Computed values

Calculations on a Fe-for-Al substitution (Fe_Al) (site 3 of 8) in Al8MoTaTi2 (Pmm2) (1 of 16 replaced) with PBEsol yield a lattice parameter along the a axis of 3.820 Å, a lattice constant b of 3.980 Å, a c-axis length of 12.01 Å, a mean distance between the dopant and its 12 nearest neighbours of 2.752 Å and a ΔV_atom/V_atom of -1.401 %.

With r2SCAN, we obtain for a Nb-for-Ta substitution (Nb_Ta) (site 1 of 3) in Ta3Si5C8 (P3m1) (x_Nb = 16.7%) a lattice parameter along the a axis of 3.175 Å, a c-axis length of 21.63 Å, a mean distance between the dopant and its 4 nearest neighbours of 2.077 Å and a ΔV_atom/V_atom of 0.035 %.

With r2SCAN, we obtain for K3SeO4F (I4/mcm) a lattice parameter along the a axis of 7.282 Å and a c-axis length of 11.43 Å.

With r2SCAN, we obtain for a Ge-for-Sn substitution (Ge_Sn) in kesterite-type CZTSe (1 of 4 replaced) a lattice parameter along the a axis of 5.678 Å, a c-axis length of 11.31 Å, a mean distance between the dopant and its 4 nearest neighbours of 2.431 Å and a ΔV_atom/V_atom of -1.432 %.

Calculations on a Pb-for-Al substitution (Pb_Al) (next to 6 Al and 6 Cr) in AlCrHfC (P-6m2) (1 of 8 replaced) with r2SCAN yield a lattice parameter along the a axis of 3.133 Å, a c-axis length of 13.64 Å, a mean distance between the dopant and its 12 nearest neighbours of 2.998 Å and a ΔV_atom/V_atom of 2.058 %.

Calculations on a Zn-for-Cu substitution (Zn_Cu) (site 3 of 3) in CuCo3 (P3m1) (x_Zn = 11.1%) with PBEsol yield a lattice parameter along the a axis of 2.465 Å, a c-axis length of 24.28 Å, a mean distance between the dopant and its 12 nearest neighbours of 2.507 Å and a ΔV_atom/V_atom of 0.421 %.

With r2SCAN, we obtain for Co2Ru (Immm) a lattice parameter along the a axis of 2.536 Å, a lattice constant b of 3.536 Å, a c-axis length of 7.491 Å, a calculated density of 10.82 g/cm3, a mean distance to the closest neighbouring atom of 2.495 Å and an average nearest-neighbor distance around Co (CN = 12) of 2.511 Å.

Calculations on Sb substituting for Sn (site 2 of 3) in AuCu5Sn6 (P-3m1) (5.56% Sb) with r2SCAN yield a lattice parameter along the a axis of 4.181 Å, a c-axis length of 15.35 Å, a mean distance between the dopant and its 6 nearest neighbours of 2.769 Å and a ΔV_atom/V_atom of 0.069 %.

With r2SCAN, we obtain for Ru3TaSi2 (P4/mmm) a lattice parameter along the a axis of 2.918 Å, a c-axis length of 9.459 Å, a calculated density of 11.14 g/cm3, a mean distance to the closest neighbouring atom of 2.539 Å and a separation of the closest pair of atoms of 2.477 Å.

Calculations on ordered Ga0.375Al0.625As (Pm) with r2SCAN yield a lattice parameter along the a axis of 8.030 Å, a lattice constant b of 4.015 Å and a c-axis length of 11.33 Å.

Calculations on an Au-for-Ir substitution (Au_Ir) in Al2IrHf (Cmcm) (1 of 8 replaced) with r2SCAN yield a lattice parameter along the a axis of 4.163 Å, a lattice constant b of 9.647 Å, a c-axis length of 6.704 Å, a mean distance between the dopant and its 9 nearest neighbours of 2.722 Å and a ΔV_atom/V_atom of 0.294 %.

With r2SCAN, we obtain for Mn substituting for Fe in FeAl2 (Fddd) (1 in 16) (remark: doubtful) a lattice parameter along the a axis of 4.663 Å, a lattice constant b of 7.821 Å, a c-axis length of 8.628 Å, a mean distance between the dopant and its 10 nearest neighbours of 2.604 Å and a ΔV_atom/V_atom of 4.560 %.